DFT results

DFT (PBEsol) predicts that amorphous Ru72Al18N10 (a-Ru72Al18N10) (amorphized by a melt-quench cycle) (remark: a learned potential made the glass) has a typical nearest-neighbor distance rNN among N atoms of 2.83 Å, a typical nearest-neighbour distance from N to Al of 2.03 Å, a typical nearest-neighbour distance from N to Ru of 1.96 Å, a typical nearest-neighbor distance rNN among Al atoms of 2.84 Å, a typical nearest-neighbour distance from Al to Ru of 2.49 Å and a typical nearest-neighbor distance rNN among Ru atoms of 2.53 Å.